Calculated properties

- single Zr atom on suspended single-layer 1T-SnS2 with one V_S in the top face: rev-vdW-DF2 on r2SCAN+rVV10 geometries (remark: not checked against measurements; may not be converged; the highest hop lies on one face, not in the crossing; a lower state that displaces an atom of the sheet isn't counted) energy barrier for passing through the monolayer from its lowest-energy site 2.64 eV
- single Re atom on suspended single-layer 1T-TiS2 with one V_S in the top face: HSE06+rVV10 on r2SCAN+rVV10 geometries (remark: not checked against measurements) energy barrier for passing through the monolayer from its lowest-energy site 1.63 eV
- one rhenium atom on an unsupported, defect-free monolayer of 1T-SnS2: r2SCAN+rVV10 (remark: not checked against measurements; a lower state that displaces an atom of the sheet isn't counted) energy barrier for passing through the monolayer from its lowest-energy site 1.97 eV